We ran r²SCAN+rVV10 on a Re-on-Si substitution (Re_Si) in 1T-SiTe2 (25% Re substitution) and found that its mean density of states in a window of roughly ±0.4 eV centred on EF is 0.615 states/eV per atom. When Ti7VMo4Co4 in Fd-3m (far pair) is calculated with r2SCAN meta-GGA, the mean density of states in a window of roughly ±0.4 eV centred on EF is 0.783 states/eV per atom. When Hf3NbAl2C2 in P3m1 is calculated with r²SCAN+SOC, the mean density of states in a window of roughly ±0.4 eV centred on EF is 0.311 states/eV per atom. When the neutral Ba vacancy (V_Ba) in tetragonal BaRhPtIn2 in P4/nmm, #129 (30-site supercell) is calculated with r²SCAN+SOC, the mean density of states in a window of roughly ±0.4 eV centred on EF is 0.457 states/eV per atom. We ran DFT (PBEsol) on a Cu-on-Ga substitution (Cu_Ga) in MAX-phase Mo2GaC (1 out of 8) and found that its mean density of states in a window of roughly ±0.4 eV centred on EF is 0.564 states/eV per atom. When CaRh2O6 in P-31m is calculated with OFR2, the mean density of states in a window of roughly ±0.4 eV centred on EF is 0.558 states/eV per atom, the spin polarisation in the vicinity of the Fermi level is -21.81 % and the largest local spin magnetic moment μ_spin is 0.927 μB. When orthorhombic Ba2LaPd4Sn3 in C222, #21 is calculated with optPBE-vdW, the mean density of states in a window of roughly ±0.4 eV centred on EF is 0.632 states/eV per atom. When cubic Pd2CuSn in Fm-3m, #225 is calculated with WC, the mean density of states in a window of roughly ±0.4 eV centred on EF is 0.411 states/eV per atom. We ran r2SCAN meta-GGA on a Ga-on-Au substitution (Ga_Au) in tetragonal Mg2YAu2 in I4/mmm, #139 (1 out of 10) and found that its mean density of states in a window of roughly ±0.4 eV centred on EF is 0.483 states/eV per atom. When the neutral Li vacancy (V_Li) in orthorhombic LiLaGe2 in Pnma, #62 (32-site supercell) is calculated with r²SCAN+rVV10+SOC, the mean density of states in a window of roughly ±0.4 eV centred on EF is 0.249 states/eV per atom. When hexagonal Co3Si in P63/mmc, #194 is calculated with vdW-DF-cx, the mean density of states in a window of roughly ±0.4 eV centred on EF is 1.368 states/eV per atom. We ran DFT (PBEsol) on a Pb-on-As substitution (Pb_As) in cubic Cu3AsS4 in P-43m, #215 (1 out of 4) and found that its mean density of states in a window of roughly ±0.4 eV centred on EF is 0.413 states/eV per atom. When rhombohedral Sn4BiTe5 in R-3m, #166 is calculated with DFT (PBEsol) (remark: doubtful: it relaxed to a cell whose proportions differ from the given one's by over 8%), the mean density of states in a window of roughly ±0.4 eV centred on EF is 0.421 states/eV per atom. When tetragonal Y2Zn4GaAl3 in P-4m2, #115 is calculated with HSE06 hybrid DFT, the mean density of states in a window of roughly ±0.4 eV centred on EF is 0.233 states/eV per atom. We ran DFT-LDA on a Zn-on-Fe substitution (Zn_Fe) (site 2 of 3) in tetragonal Fe6Co3PtNi2 in P4/mmm, #123 (16.7% Zn substitution) and found that its mean density of states in a window of roughly ±0.4 eV centred on EF is 1.103 states/eV per atom, its spin polarisation in the vicinity of the Fermi level is -63.03 %, its net spin magnetic moment per cell is 19.68 μB and its largest local spin magnetic moment μ_spin is 2.736 μB. We ran HISS on a Bi-on-Ge substitution (Bi_Ge) (4-fold site) in orthorhombic Ba2Cu4SnGe3 in C222, #21 (1 out of 9) and found that its mean density of states in a window of roughly ±0.4 eV centred on EF is 0.415 states/eV per atom. We ran MS-PBEl on monoclinic Ca2Sc2AlZn7 in P21, #4 (middle pair) (remark: doubtful: the average over energy may be far from the value at the Fermi level itself, and can even change the other way) and found that its mean density of states in a window of roughly ±0.4 eV centred on EF is 0.507 states/eV per atom. We ran MS1 on a Sr-on-Ba substitution (Sr_Ba) in rhombohedral BaCaPtAl in R3m, #160 (1 out of 7) and found that its mean density of states in a window of roughly ±0.4 eV centred on EF is 0.856 states/eV per atom. We ran WC on tetragonal Ca4InSnGe4 in P4/m, #83 and found that its mean density of states in a window of roughly ±0.4 eV centred on EF is 0.431 states/eV per atom. We ran optB88-vdW on the neutral Zr vacancy (V_Zr) in tetragonal HfZrBi in I4mm, #107 (27-site supercell) and found that its mean density of states in a window of roughly ±0.4 eV centred on EF is 0.724 states/eV per atom. When an In-on-Pd substitution (In_Pd) (11-fold site) in trigonal Pd2Si in P31m, #157 (1 out of 18) is calculated with r²SCAN+rVV10, the mean density of states in a window of roughly ±0.4 eV centred on EF is 0.194 states/eV per atom. When an Ag-on-Au substitution (Ag_Au) (site 6 of 7) in monoclinic Pd2Au7CuSn6 in Pm, #6 (1 out of 14) is calculated with optPBE-vdW, the mean density of states in a window of roughly ±0.4 eV centred on EF is 0.358 states/eV per atom. We ran SOGGA on neutral interstitial Pt (Pt_i) in orthorhombic ScPtGe in Pnma, #62 (24-site supercell) and found that its mean density of states in a window of roughly ±0.4 eV centred on EF is 0.376 states/eV per atom. We ran HSE06 hybrid DFT on a Sb-on-Sn substitution (Sb_Sn) (site 1 of 2) in tetragonal CdSn3Te4 in P4/mmm, #123 (1 out of 12) (remark: doubtful) and found that its mean density of states in a window of roughly ±0.4 eV centred on EF is 0.175 states/eV per atom.